Computed values

crystal & symmetry & system & method & average volume per atom [Å³ per atom] \\
\hline
PtNi4Zn & Cmmm & AFM, alternating (001) planes & GGA-PBEsol & 11.6 \\